DFT results

| compound | space group | case | functional | mean NN distance [Å] | separation of the film's two opposite outermost atomic planes [Å] | minimum distance between any two atoms [Å] |
|---|---|---|---|---|---|---|
| Sc6GeSe2S3 | C2/m | (010) face, 5.6 Å slab | r2SCAN meta-GGA | 2.581 | 4.071 | 2.469 |